First-principles data

With RPBE, we obtain for a single copper adatom on Mo(110) whose surface layer is a quarter Ru (remark: the same calculation in r2SCAN+rVV10 missed its lab check on metal adatoms; the added element's arrangement is assumed) a ΔE$_{ads}$ from the free atom (negative = exothermic) of -2.959 eV. Calculations on the ligand transfer F* + BCl3 → Cl* + BFCl2, which hands Cl to a top Zr atom (originally bonded to 6 F; already with 2 Cl in place of as many F) on β-ZrF4(100) (1.54 nm² cell) with HSE06-D3(BJ)//r2SCAN+rVV10 (remark: not checked against measurements; other bonds change too) yield an energy of the separated products relative to the separated reactants of -0.41 eV. Calculations on an O atom (bonded to 3 In and 1 Ga; 3.30 Å from the defect) at an O vacancy (charge 0; the missing O was bonded to 2 Ga and 1 Zn; nearest metals Zn at 1.5 Å, Ga at 1.5 Å, Ga at 2.6 Å, In at 3.3 Å and In at 3.8 Å) in low-density a-InGaZnO$_4$ (ρ = 5.24 g/cm³) with r2SCAN (remark: such values missed their lab check; a learned potential made the glass; includes a lasting rearrangement of the glass) yield a ¹⁷O quadrupole coupling constant (C_Q) of 1.20 MHz and an asymmetry parameter η of the electric field gradient tensor of 0.58. With HSE06, we obtain for wz-AlN with a cation-site Y concentration of 50% (zero stress, one Al$_{24}$Y$_{24}$N$_{48}$ special quasirandom structure (SQS), single-domain) (remark: not checked against measurements) a piezoelectric constant e$_{33}$ of 2.67 C/m², a piezoelectric constant e$_{31}$ of -0.78 C/m², a piezoelectric constant e$_{15}$ of -0.25 C/m² and an e31,f piezoelectric coefficient of a substrate-clamped film of -2.56 C/m².